Y₃IrCu₂Al₃ (P-62m) | r2SCAN | field gradient Vzz (Al) -2.03 ×10²¹ V/m² | field gradient's asymmetry (Al) 0.86 | quadrupole coupling size (Al) 7.20 MHz | highest NQR line (Al) 1.95 MHz
IrPd₂Al₄ (Cmmm) | r2SCAN | mean Bader basin volume (Ir) 31.3 Å³ | mean Bader basin volume (Pd) 24.3 Å³ | mean Bader basin volume (Al) 6.7 Å³